First-principles data

the gas-phase insertion HfF4 + GeH2 → Hf(GeH2F)F3 was studied in ωB97X-D3(BJ) (remark: the bond is only partly broken in the product), where its Hirshfeld charge of the hafnium atom in the product equals 0.85 e and its Hirshfeld charge of the germanium atom in the product equals 0.25 e.